Computed values

## low-cristobalite SiO2(101) (single-silanol coverage: 4.9 nm⁻²), loss peak (mostly the O-H stretch of weakly hydrogen-bonded OH bonded to Si; the lower in wavenumber of 2 such) in the infrared difference spectrum (after less before, reacting groups only, field normal to the surface, 20 cm-1 line width) of the step O-H* + Hf(MeCp)2Me(OMe) → O-Hf(MeCp)Me(OMe)* + MeCpH, A_cell = 1.6 nm²
r2SCAN+rVV10 results
remark: such values missed their lab check in r2SCAN+rVV10; the product may have lower forms
harmonic wavenumber: 3697 cm-1